{"formula": "bare h-La2O3(0001)", "case": "Cl atom (bonded to Hf) of intact adsorbed HfCl4, at a coverage of 0.83/nm²", "xc": "PBEsol ΔSCF on r2SCAN+rVV10 geometries", "remark": "not checked against measurements; a little less sure, as it converged slowly", "Cl 2p3/2 binding energy shift relative to Cl bonded to Hf in gas-phase HfCl4 [eV]": -2.86}
{"formula": "wurtzite AlN", "case": "vacancy–germanium complex (V_N–Ge_Al), total magnetic moment 0 μB for q = 0 and 1 μB for q = -1, metastable configuration at q = 0", "xc": "DFT (r2SCAN)", "remark": "one charge is never the lowest (negative U)", "offset ΔQ of the potential energy curve minima for charge states 0 and -1 [amu^½ Å]": 1.55, "largest atomic displacement between the 0 and -1 charge states [angstrom]": 0.15}
{"formula": "gaseous SnClI", "case": "name: chloroiodotin", "xc": "binary-encounter-Bethe (BEB) theory on G0W0 levels//ωB97X-D3(BJ)", "remark": "not checked against measurements", "total ionisation cross section σ_ion for 10 eV electrons [Å²]": 0.127, "total ionisation cross section σ_ion for 12 eV electrons [Å²]": 1.43, "total ionisation cross section σ_ion for 15 eV electrons [Å²]": 4.10, "total ionisation cross section σ_ion for 20 eV electrons [Å²]": 7.64, "total ionisation cross section σ_ion for 30 eV electrons [Å²]": 11.6, "total ionisation cross section σ_ion for 50 eV electrons [Å²]": 13.7}
{"formula": "anatase-type TiO2 doped with 1 Ti-site W and 2 O-site N per 16 formula units", "case": "lowest-energy config. found, stress σ = 0", "xc": "DFT (PBEsol)", "remark": "the same calculation in r2SCAN+rVV10 missed its lab check; these methods wrongly put other TiO2 phases below rutile", "energy difference ΔE relative to the rutile structure [meV per formula unit]": -59.4}
{"formula": "amorphous In-Ga-Zn-O (In:Ga:Zn = 2:1:3)", "case": "Zn atom (with a share of the trapped electrons; neighbours O at 1.92, 2.02 and 2.05 Å; nearest metal In at 2.55 Å; 6.4 Å from the defect) at an O vacancy holding one H (charge -1; as H on metal; the missing O was bonded to 3 In and 1 Zn; nearest metals In at 2.0 Å, Zn at 2.4 Å, In at 2.4 Å, In at 2.5 Å and Zn at 2.9 Å)", "xc": "LAK ΔSCF on r2SCAN geometries", "remark": "not checked against measurements; a learned potential made the glass; metals trap two of the electrons, and in HSE06 such forms are almost never as stable as charge +1; includes a lasting rearrangement of the glass; without the cell's charged background, about 0.2 eV higher per unit of positive charge", "Zn 2p binding energy relative to the average for zinc in the defect-free film [eV]": 0.24}
{"formula": "Ru", "sg": "Fm-3m", "case": "cleavage on the (311) plane, cut between atomic planes 1.14 Å apart", "xc": "DFT (r2SCAN)", "remark": "r2SCAN probably overstates the clean faces' magnetism", "unrelaxed separation energy at an opening displacement of 0.15 Å [J/m2]": 0.170, "unrelaxed separation energy at an opening displacement of 0.3 Å [J/m2]": 0.584, "unrelaxed separation energy at an opening displacement of 0.45 Å [J/m2]": 1.124, "unrelaxed separation energy at an opening displacement of 0.6 Å [J/m2]": 1.711, "unrelaxed separation energy at an opening displacement of 0.8 Å [J/m2]": 2.492, "unrelaxed separation energy at an opening displacement of 1.05 Å [J/m2]": 3.389}
{"formula": "amorphous In-Zn oxide (In:Zn = 2:1)", "case": "O atom (bonded to 2 In and 2 Zn; 3.85 Å from the defect) at interstitial H (charge +1; as a hydroxyl; nearest metals Zn at 2.4 Å, In at 2.6 Å, In at 2.7 Å, In at 2.7 Å and Zn at 3.0 Å)", "xc": "HSE06 on r2SCAN geometries", "remark": "such values missed their lab check; a learned potential made the glass; includes a lasting rearrangement of the glass", "¹⁷O quadrupole coupling constant (C_Q) [MHz]": -3.39}
{"formula": "V_O in amorphous In-Ga-Zn-O (In:Ga:Zn = 2:3:1 at. ratio)", "case": "model 8 (174 atoms/cell)", "xc": "HSE06 (relaxed in HSE06) + transition-state theory with r2SCAN prefactors", "remark": "a learned potential made the glass; not checked against measurements; corrected for the glass's own relaxation", "log10(D [cm²/s]) (q = +2, T = 100 °C)": -16.3, "log10(D [cm²/s]) (q = +2, T = 200 °C)": -13.3, "log10(D [cm²/s]) (q = +2, T = 300 °C)": -11.3, "log10(D [cm²/s]) (q = +2, T = 400 °C)": -10.0}